Simulation summary

transition-state theory on r2SCAN+rVV10 run on otherwise Br-passivated Si(001)-2×1 surface, reaction SiH3CH3(g) → SiH2CH3* + H* (dissociative adsorption) at the two atoms of one dimer (bare Si and bare Si), 2.36 nm² surface cell (remark: this method missed its lab check on barriers) finished: log10 k (s⁻¹) for barrier crossing from the adsorbed state, 800 °C = 11.4, log10 k (s⁻¹) for barrier crossing from the adsorbed state, 1000 °C = 11.6
transition-state theory on r2SCAN+rVV10 run on α-cristobalite SiO2(101) with 4.9 single silanols per nm², reaction Zr-O-H* + HfCl4 → Zr-O-HfCl3* + HCl (next cycle's ligand exchange; following O-H* + ZrCl4 → O-ZrCl3* + HCl and then O-ZrCl3* + H2O → O-ZrCl2(OH)* + HCl and then O-ZrCl2(OH)* + H2O → O-ZrCl(OH)2* + HCl and then O-ZrCl(OH)2* + H2O → O-Zr(OH)3* + HCl; the grafted Zr is bonded to one O and one OH of the surface), 1.63 nm² cell (remark: this method missed its lab check on barriers; a lower path may exist; the products lie above the transition state) finished: log10 k (s⁻¹) for barrier crossing from the adsorbed state, 100 °C = -2.7, log10 k (s⁻¹) for barrier crossing from the adsorbed state, 200 °C = 0.7, log10 k (s⁻¹) for barrier crossing from the adsorbed state, 300 °C = 2.8, log10 k (s⁻¹) for barrier crossing from the adsorbed state, 400 °C = 4.3